First-principles data

| crystal | symmetry | theory | shear modulus [GPa] | Young's modulus [GPa] |
|---|---|---|---|---|
| Ge1 Rh1 Ti1 | Pnma, No. 62 | r2SCAN meta-GGA | 77 | 202 |
| In1 Sb2 Se3 | C2/m, No. 12 | r2SCAN+rVV10 | 7 | 20 |
| Bi1 Dy1 Rh1 | P-62m, No. 189 | r2SCAN+rVV10 | 47 | 124 |
| AuCu3-type YPd3 | - | r2SCAN meta-GGA | 58 | 154 |
| Ba4 Ce1 O6 | R-3c, No. 167 | r2SCAN+rVV10 | 32 | 86 |
| Cu1 Ga5 Te8 | P-42m, No. 111 | r2SCAN+rVV10 | 23 | 57 |
| Cd2 Cu1 In1 Se4 | I-42m, No. 121 | r2SCAN meta-GGA | 19 | 50 |
| Cd8 Hg3 Nb1 Se12 | P1, No. 1 | r2SCAN+rVV10 | 12 | 33 |